Simulation summary

[PBEsol] CsRbAl₂As₂O₇ (Imm2, #44): enthalpy of mixing ΔH_mix from the Imm2 end members Cs₂Al₂As₂O₇ and Rb₂Al₂As₂O₇ = -0.539 meV atom⁻¹